Task: estimate the r2SCAN+rVV10 and PBEsol+U result for monoclinic AgVP2S6 (P2/c).
Answer: highest polar longitudinal frequency 653 cm-1

Q: What does DFT (r2SCAN) give for tetragonal Y2Zr2O5Se2 (I4/mmm)?
A: The strongest infrared line is 563 cm-1, the strongest infrared line's intensity is 4068 km/mol, the total infrared intensity is 13799 km/mol and the highest polar longitudinal frequency is 940 cm-1.

Q: What does hybrid DFT (HSE06) give for tetragonal sodium orthothiostannate (P-42_1c)?
A: The electronic permittivity is 3.74, the refractive index is 1.93, the birefringence is 0.028, the reflectance below the gap is 0.101 and the electronic polarisability is 24.3 Å³ per formula unit.

Q: What does HSE06 + spin-orbit coupling give for holes in CdZnSe2 (P3m1)?
A: The Seebeck coefficient at 300 K (doping 1e+18 per cm³) is 418 μV/K, the Seebeck coefficient at 300 K (doping 1e+19 per cm³) is 232 μV/K, the Seebeck coefficient at 300 K (doping 1e+20 per cm³) is 108 μV/K and the Seebeck coefficient at 300 K (doping 1e+21 per cm³) is 41 μV/K.

Q: What does DFT (r2SCAN) give for scheelite-type lithium scandium tetrafluoride (at 600 K)?
A: The lattice thermal conductivity is 3.0 W/(m K), the isotopically pure lattice thermal conductivity is 3.0 W/(m K), the lattice thermal conductivity in 100 nm grains is 2.8 W/(m K), the lattice thermal diffusivity is 0.80 mm²/s, the isochoric heat capacity is 3.78 MJ/(m³ K) and the heat capacity weighted anharmonic linewidth percent of frequency is 7.9.

Q: What does HSE06 + spin-orbit coupling give for hole transport in orthorhombic Na2LiAlP2 (Cmce)?
A: The Seebeck coefficient at 900 K (doping 1e+18 per cm³) is 756 μV/K, the Seebeck coefficient at 900 K (doping 1e+19 per cm³) is 557 μV/K, the Seebeck coefficient at 900 K (doping 1e+20 per cm³) is 360 μV/K and the Seebeck coefficient at 900 K (doping 1e+21 per cm³) is 165 μV/K.

Q: What does r2SCAN+rVV10 give for orthorhombic BaZnMnTe3 (Cmcm)?
A: The vibrational free energy (50 K) is 17 meV/atom, the vibrational free energy (100 K) is 9 meV/atom, the vibrational free energy (200 K) is -22 meV/atom, the vibrational free energy (298 K) is -64 meV/atom, the vibrational free energy (600 K) is -240 meV/atom and the vibrational free energy (1000 K) is -532 meV/atom.

Q: What does DFT (r2SCAN) give for orthorhombic vanadium hemicarbide?
A: The resistivity at 300 K is 50 μΩ cm.

Task: estimate the DFT (r2SCAN) result for rhombohedral Ti3O2 (R-3c).
Answer: nearest neighbours (Ti–O) 2.07 Å

Task: estimate the DFT (r2SCAN) result for monoclinic potassium yttrium polyphosphate (P2_1) (remark: signs depend on the cell's orientation).
Answer: piezoelectric strain coefficient (d14) -3.7 pC/N, piezoelectric strain coefficient (d16) 0.9 pC/N, piezoelectric strain coefficient (d21) -1.6 pC/N, piezoelectric strain coefficient (d22) -5.1 pC/N, piezoelectric strain coefficient (d23) 3.3 pC/N and piezoelectric strain coefficient (d25) -5.7 pC/N

Q: What does HSE06 + spin-orbit coupling give for hole transport in orthorhombic lithium metagermanate (Cmc2_1)?
A: The Seebeck coefficient at 600 K (doping 1e+18 per cm³) is 854 μV/K, the Seebeck coefficient at 600 K (doping 1e+19 per cm³) is 655 μV/K, the Seebeck coefficient at 600 K (doping 1e+20 per cm³) is 457 μV/K and the Seebeck coefficient at 600 K (doping 1e+21 per cm³) is 262 μV/K.

Q: What does HSE06 + spin-orbit coupling give for electrons in ZnSnAsP (I212121)?
A: The highest power factor over relaxation time (300 K) is 11 ×10¹⁰ W/(m K² s), the highest power factor over relaxation time (600 K) is 39 ×10¹⁰ W/(m K² s) and the highest power factor over relaxation time (900 K) is 76 ×10¹⁰ W/(m K² s).

Q: What does DFT (r2SCAN) give for tetragonal Zn2SnS4 (I-42m)?
A: The strongest Raman line is 344 cm-1, the strongest Raman line percent of area is 47, the strongest Raman line efficiency is 2000 ×10⁻⁹ per cm per sr, the total Raman efficiency is 4200 ×10⁻⁹ per cm per sr and the mean electronic permittivity is 5.66.

Task: estimate the DFT (r2SCAN) result for orthorhombic Sr2ScGaO5 (remark: signs depend on the cell's orientation).
Answer: piezoelectric stress coefficient (e15) -0.43 C/m², piezoelectric stress coefficient (e24) -0.12 C/m², piezoelectric stress coefficient (e31) -0.91 C/m², piezoelectric stress coefficient (e32) -0.46 C/m² and piezoelectric stress coefficient (e33) 0.29 C/m²

Task: estimate the DFT (r2SCAN) result for rhombohedral BiMg2RhO6 (R3).
Answer: static dielectric constant 18

Q: What does r2SCAN and r2SCAN+rVV10 give for monoclinic MgCdTeSe (Cc)?
A: The refractive indices for light polarised (at θ = 70° from z and φ = 180° from x) is 2.373, the refractive indices for light polarised (along b) is 2.376 and the refractive indices for light polarised (at θ = 20° from z and φ = 0° from x) is 2.382.